Simulation summary

| formula | space group | case | functional | remark | result |
|---|---|---|---|---|---|
| Ti$_{5}$NbN$_{6}$ | C2/m | neutral C interstitial (C$_{\mathrm{i}}$), 36 atoms/cell | PBEsol | - | average DOS within approximately ±0.4 eV of the Fermi level 0.394 states/eV per atom |
| WMoSi4 | P21/m | Al substituting for Si (next to 2 Mo, 5 Si and 3 W), 1 in 16 | revPBE | doubtful | average DOS within approximately ±0.4 eV of the Fermi level 0.177 states/eV per atom |
| Ti$_{3}$WAl$_{8}$ | Amm2 | Zr substituting for Ti (ZrTi) (site 2 of 3), 1 of 9 replaced | r2SCAN | - | average DOS within approximately ±0.4 eV of the Fermi level 0.464 states/eV per atom |
| copper diselenide (CuSe$_{2}$) | Pnnm | - | PBE | - | average DOS within approximately ±0.4 eV of the Fermi level 0.457 states/eV per atom |
| Hf3TiAl2C2 | P3m1 | W substituting for Ti, 1 in 4 | PBEsol | - | average DOS within approximately ±0.4 eV of the Fermi level 0.343 states/eV per atom |
| B$_{4}$N$_{3}$P | Cm | Si substituting for N (SiN) (site 2 of 3), 1 of 15 replaced | PBE | - | average DOS within approximately ±0.4 eV of the Fermi level 0.079 states/eV per atom |
| Sn2Si2Ge3C | R3m | - | PBEsol | - | average DOS within approximately ±0.4 eV of the Fermi level 0.121 states/eV per atom |
| Sn$_{2}$Ge$_{5}$Si | R3m | - | PBE | - | average DOS within approximately ±0.4 eV of the Fermi level 0.092 states/eV per atom |
| PtNiCuAl3 | P4mm | neutral Ni-on-Cu antisite, 24-atom cell | r2SCAN | - | average DOS within approximately ±0.4 eV of the Fermi level 0.287 states/eV per atom |
| HfTaNbC$_{3}$ | I4mm | B substituting for C (BC) (next to 4 Hf, 1 Nb and 1 Ta), 16.7% B doping | PBEsol | - | average DOS within approximately ±0.4 eV of the Fermi level 0.320 states/eV per atom |
| MgCuAs | P4/nmm | - | vdW-DF-cx | - | average DOS within approximately ±0.4 eV of the Fermi level 0.071 states/eV per atom |
| Nb2CAs MAX phase | P63/mmc | neutral Nb vacancy, 32-atom cell | PBEsol | - | average DOS within approximately ±0.4 eV of the Fermi level 0.298 states/eV per atom |
| Pd$_{2}$Pt$_{2}$Al$_{3}$Ge | P1 | - | PW91 | - | average DOS within approximately ±0.4 eV of the Fermi level 0.227 states/eV per atom |
| Hf2TiN3 | I4/mmm | neutral N vacancy (next to 5 Hf and 1 Ti), 30-atom cell | PBE | - | average DOS within approximately ±0.4 eV of the Fermi level 0.374 states/eV per atom |
| NbWSe4 | - | Bi substituting for Nb in a sheet, 25% Bi | r2SCAN | - | average DOS within approximately ±0.4 eV of the Fermi level 0.279 states/eV per atom |
| Fe$_{7}$Co$_{4}$Ni$_{3}$ | P4/mmm | Cu substituting for Fe (CuFe) (site 3 of 4), 14.3% Cu doping | LDA | - | average DOS within approximately ±0.4 eV of the Fermi level 1.070 states/eV per atom; spin polarization P close to the Fermi level -57.82 %; net spin magnetic moment per cell 24.22 μB; maximum site-projected spin moment 2.649 μB |
| full-Heusler TiFe$_{2}$Sn | - | - | rSCAN | - | average DOS within approximately ±0.4 eV of the Fermi level 0.149 states/eV per atom |
| HfZr3C4 | Pm-3m | - | PBE | - | average DOS within approximately ±0.4 eV of the Fermi level 0.157 states/eV per atom |
| Fe$_{4}$Co$_{3}$Pd | Im$\bar{3}$m | neutral Co vacancy (VCo), 32 atoms/cell | PBE | doubtful | average DOS within approximately ±0.4 eV of the Fermi level 0.898 states/eV per atom; spin polarization P close to the Fermi level -65.56 % |
| bcc tantalum | - | substitutional Hf atom (HfTa), 1.85% Hf doping | PBE | - | average DOS within approximately ±0.4 eV of the Fermi level 1.348 states/eV per atom |
| Sn2Si3C4Ge | Cm | neutral Kr interstitial, 30-atom cell | AM05 | - | average DOS within approximately ±0.4 eV of the Fermi level 0.122 states/eV per atom |
| Si$_{5}$C$_{4}$Ge | I$\bar{4}$m2 | P substituting for C (PC) (site 1 of 2), 12.5% P doping | r2SCAN | - | average DOS within approximately ±0.4 eV of the Fermi level 0.140 states/eV per atom |
| NbWSe$_{3}$Te | Pm | P substituting for Se (PSe) (site 4 of 6), 8.33% P doping | PBE+D3(BJ) | - | average DOS within approximately ±0.4 eV of the Fermi level 0.416 states/eV per atom |
| lanthanum hexaboride (LaB$_{6}$) | Pm$\bar{3}$m | Sr substituting for La (SrLa), 1 of 8 replaced | PBEsol | - | average DOS within approximately ±0.4 eV of the Fermi level 0.129 states/eV per atom |
| PdNiGeSi | Pmn2$_{1}$ | - | r2SCAN | - | average DOS within approximately ±0.4 eV of the Fermi level 0.279 states/eV per atom |
| SrHg$_{2}$Si$_{2}$ | Imm2 | Al substituting for Si (AlSi) (5-fold site), ε$_{biaxial}$ = -1.2%, strain plane (001) in the ordered-cell basis, Al doping level 25% | WC | - | average DOS within approximately ±0.4 eV of the Fermi level 0.313 states/eV per atom |
| TaMoS$_{4}$ | P$\bar{6}$m2 | Bi substituting for Ta (BiTa), 1 of 4 replaced | PBE | doubtful | average DOS within approximately ±0.4 eV of the Fermi level 0.214 states/eV per atom |
| Ge3Sb2Se6 | R3m | Si substituting for Sb (site 2 of 2), 16.7% Si | optB88-vdW | - | average DOS within approximately ±0.4 eV of the Fermi level 0.147 states/eV per atom |
| CoAl$_{6}$ | R$\bar{3}$m | - | LDA | - | average DOS within approximately ±0.4 eV of the Fermi level 0.503 states/eV per atom; spin polarization P close to the Fermi level -6.68 %; maximum site-projected spin moment 0.358 μB |
| Ga4N3P | P3m1 | - | r2SCAN | - | average DOS within approximately ±0.4 eV of the Fermi level 0.045 states/eV per atom |
| Ni$_{6}$InAs | P4/mmm | - | PBE | - | average DOS within approximately ±0.4 eV of the Fermi level 0.766 states/eV per atom |
| FeNi2Ge | P4/mmm | - | PBE | not the ground state | average DOS within approximately ±0.4 eV of the Fermi level 0.802 states/eV per atom; spin polarization P close to the Fermi level -50.04 %; maximum site-projected spin moment 2.081 μB |